DFT results

SrAgSeBr [R-3m] by r2SCAN+rVV10 → ΔE_hull 36 meV atom⁻¹, cohesive energy Ec 3.84 eV atom⁻¹, crystal density 5.14 g/cm^3